We ran BEEF-vdW on TaSi3Ge4 in P-43m and found that its longitudinal speed of sound in a polycrystal is 4.569 km/s, its transverse speed of sound in a polycrystal is 2.317 km/s and its elastic Debye temperature is 270.0 K.